1. SiO2(101) (α-cristobalite, 4.9 single silanols/nm²), reaction O-W(NtBu)2(NMe2)* + NH3 → O-W(NtBu)(NH2)(NHtBu)(NMe2)* (addition across a double bond; following O-H* + W(NtBu)2(NMe2)2 → O-W(NtBu)2(NMe2)* + HNMe2; the grafted W is bonded to one O of the surface), simulation cell of area 1.63 nm²: r2SCAN+rVV10 ZPE(TS) − ZPE(separated reactants) -0.03 eV, ZPE correction to the reaction energy, separated reactants to product 0.13 eV
2. P3̅m1 HfS2 with As at 1.7×10²¹ cm⁻³ on 5.56% of S sites, bulk layered host at its undoped r2SCAN+rVV10 lattice constants, regularly spaced neutral dopants, without spin-orbit effects: HSE06 on r2SCAN+rVV10 geometries (remark: not checked against measurements; the valence band edge is ill-defined) energy of the lowest minority-spin VBM-derived level relative to the undoped VBM -0.239 eV, share of the valence-band-edge spectral weight in its lowest-energy split component (minority spin) 54 %, ΔE_VBM (doped − undoped, 2nd-lowest sublevel, minority spin) 0.124 eV, VBM spectral weight in the second lowest of its split levels (minority spin) 8 %, shift of the third-lowest sublevel of the split valence band maximum upon doping, minority-spin channel 1.307 eV, spectral weight of the third-lowest split valence-band-edge level in the minority-spin channel 33 %
3. gas-phase formation of CH3B(CH3)PH2 and CH4 from B(CH3)3 and PH3 by protonolysis: CCSD(T)//ωB97X-D3(BJ) enthalpy of reaction at 298 K -18.9 kJ mol⁻¹
4. (Sr, Nb) co-doped monoclinic ZrO2 (P21/c) with 3.12% Sr and 6.25% Nb on the cation sites, relaxed lattice parameters and positions (zero stress), one Zr29Nb2SrO64 SQS, no configurational averaging: HSE06 on r2SCAN+rVV10 geometries (remark: not checked against measurements) ΔE vs. Pca2_1 -54.3 meV per formula unit
5. β-Si3N4(0001) surface with OH and NH densities of 6.0 and 6.0 per nm², after 1.3 HF per nm² were adsorbed, cell area 1.50 nm²: rev-vdW-DF2//r2SCAN+rVV10 (remark: a rebuilt layer, which a real surface needn't reach; the starting surface has a lower form) ΔE_vac vs. the unmodified surface (referenced to the potential deep in the slab) -1.11 eV
6. the gas-phase protolysis Sc(Me-amd)Cp2 + CH3OH → Sc(Me-amd)(CH3O)Cp + CpH, Me-amd: N,N'-dimethylacetamidinate: ωB97M-V//ωB97X-D3(BJ) (remark: this method missed its lab check on transition metals' reaction enthalpies) enthalpy of reaction at 298 K 21.3 kJ mol⁻¹, molar Gibbs energy change on reaction at 100 °C and a pressure of 1 bar 12.7 kJ mol⁻¹, molar Gibbs energy change on reaction at 200 °C and a pressure of 1 bar 10.9 kJ mol⁻¹, molar Gibbs energy change on reaction at 300 °C and a pressure of 1 bar 9.2 kJ mol⁻¹, molar Gibbs energy change on reaction at 400 °C and a pressure of 1 bar 7.6 kJ mol⁻¹
7. extra Ga atom at an interstitial site near the amorphous Al2O3/amorphous InGaZn4O7 interface, on the amorphous Al2O3 side of interface 1 at 0.2 Å, 4 O neighbours in the +3 state and 3 O + 2 Zn in the +1 state: HISS (remark: one site in one model; one charge is only metastable; includes a wider rearrangement of the stack; the defect moves or rebonds away from this site; not converged with the cell's size; its depth differs with its charge; the same calculation in HSE06 missed its lab check) thermodynamic charge-state transition energy (+3/+2) measured from the valence band top of amorphous InGaZn4O7 3.60 eV
8. Zr (P6_3/mmc, #194), substitutional Si on the Zr site at a prismatic ⟨a⟩ edge dislocation, b = 1/3⟨11-20⟩, line direction [0001], slip plane (1-100), one defect per 10.2 Å of dislocation line: RPBE on PBEsol geometries (remark: the same calculation in r2SCAN missed its lab check in other metals) defect–dislocation binding energy, positive for attraction 0.85 eV
9. gaseous Ga2(C4H7O3)2(Me)4 in the saturated vapor over solid Ga2(C4H7O3)2(Me)4 (C4H7O3 has SMILES COC(=O)C(C)[O-]), crystalline molecular solid of P21 symmetry, 2 formula units per primitive unit cell: r2SCAN+rVV10//rev-vdW-DF2 (remark: the same calculation in rev-vdW-DF2 missed its lab check on differences between like compounds; melting and decomposition are ignored) mole fraction x at the 1 Torr vapor-pressure temperature 0.98
10. monoclinic HfO2, N-Sn pair (N(i)–Sn(Hf)), charge 0, spin 1/2, about C1 symmetry, nucleus: Hf with 6 O at 2.03 to 2.23 Å and 1 N at 2.41 Å, 2.41 Å from the atom with the most spin: DD-PBE0 on HSE06 geometries (remark: the isotropic part lacks core polarization) isotropic component of the ¹⁷⁷Hf hyperfine tensor 40.5 MHz, dipolar ¹⁷⁷Hf hyperfine coupling constant T (A∥ = a_iso + 2T) 5.52 MHz
11. antipolar Pbca polymorph of ZrO2 containing 6.25% lanthanum in its cation sublattice and 3.12% fluorine in its anion sublattice, relaxed lattice parameters and positions (zero stress), one Zr30La2O62F2 SQS, no configurational averaging: r2SCAN+rVV10 (remark: not checked against measurements) shortest axis of the pseudocubic unit cell 5.082 Å, middle pseudocubic lattice parameter 5.134 Å, maximum pseudocubic lattice parameter 5.283 Å
12. gaseous YCl3(OH2), name: aquatrichloroyttrium: G0W0@ωB97X-D3(BJ)//ωB97X-D3(BJ) (remark: not checked against measurements) electron binding energy of occupied level 1, numbered downward from the highest with degenerate levels taken together 11.3 eV, electron binding energy of occupied level 2, numbered downward from the highest with degenerate levels taken together 11.6 eV, electron binding energy of occupied level 3, numbered downward from the highest with degenerate levels taken together 12.1 eV, electron binding energy of occupied level 4, numbered downward from the highest with degenerate levels taken together 12.5 eV, electron binding energy of occupied level 5, numbered downward from the highest with degenerate levels taken together 15.7 eV, electron binding energy of occupied level 6, numbered downward from the highest with degenerate levels taken together 18.1 eV
13. a-InZnO (In:Zn = 1:3), Zn atom (bonded to 4 O; to 5 O without the defect; 3.69 Å from the defect) at an O vacancy with one H 3.0 Å away (charge -1; as H on metal; the missing O was bonded to 1 In and 3 Zn; the metals nearest to the vacant site are Zn at 1.4 Å, Zn at 1.5 Å, In at 2.1 Å, Zn at 2.5 Å and Zn at 3.2 Å): HSE06 on r2SCAN geometries (remark: such values missed their lab check; a learned potential made the glass; it may ionize in a larger cell; metals trap two of the electrons, and in HSE06 such forms are almost never as stable as charge +1) electric quadrupole interaction constant C_Q(⁶⁷Zn) 33.0 MHz
14. the gas-phase protolysis Mo(NH2)3Cl + NH3 → Mo(NH2)4 + HCl: collision-limit rate theory on ωB97M-V//ωB97X-D3(BJ) (remark: this method missed its lab check on rates; no saddle was found, and the real rate may be far lower; needs a change of spin, so may be far slower) log10 of an upper bound on the reaction probability per collision (100 °C, singlet path, high-pressure limit) -13.8, log10 of an upper bound on the reaction probability per collision (200 °C, singlet path, high-pressure limit) -11.3, log10 of an upper bound on the reaction probability per collision (300 °C, singlet path, high-pressure limit) -9.7, log10 of an upper bound on the reaction probability per collision (400 °C, singlet path, high-pressure limit) -8.5
15. clean rutile TiO2 (110) surface, ordered monolayer of the carboxylic acid C7H6O2 (R-COOH → RCOO* + H*, R = phenyl, H* on a surface anion), Γ = 3.49 molecules nm⁻², 2/cell: BEEF-vdW on rev-vdW-DF2 geometries (remark: not checked against measurements; sensitive to the slab's thickness) reaction energy per molecule relative to the uncoated surface and gas-phase molecules (negative = favorable) -1.35 eV
16. hexagonal GaN, B-As pair (B(Ga)–As(N)), charge +4, C1 symmetry, local vibrational mode: the 2nd highest of 5 found about its light atoms: HSE06 at r2SCAN's lattice (remark: further local modes may be missing) ω_harm 1009 cm^-1